Within r²SCAN+SOC, TlPS2Se2 (P1) (remark: doubtful) is found to have a directional harmonic mean hole mass ⟨1/m_h*⟩⁻¹ of 0.690 mₑ.